Simulation summary

- OH-terminated α-cristobalite SiO2(101) with 4.9 single Si-OH groups per nm², band of the bend of OH bonded to Si (mixed with the Si-O stretch of OH bonded to Si; motion of the slab's own bonds; the lower in wavenumber of 2 such; 2 modes per cell) at the reacting site after the step O-SiMe3* + MoO2Cl2 → O-MoO2Cl* + SiMe3Cl (earlier: SiMe3(NMe2) binds at O-H and loses NMe2 as HNMe2), 1.6 nm² cell: r²SCAN+rVV10 (remark: the product may have lower forms; less sure, as it couples to atoms that were held) share of the named motion in the band 60 %